Calculations on TiSiO₄ (I4̄m2) with GGA-PBEsol yield a lowest q = 0 optical phonon frequency ν_opt (minus sign if imaginary) of 17.66 cm^-1.